Calculated properties

We ran ωB97M-V/SMD//B3LYP-D4 with no outer waters on the aqueous species CdF(H2O)5⁺ (octahedrally coordinated, singlet spin state) and found that its WBI(Cd–F) is 0.17, its WBI_min(Cd–OH2) is 0.09 and its largest Cd–water Wiberg bond order is 0.10.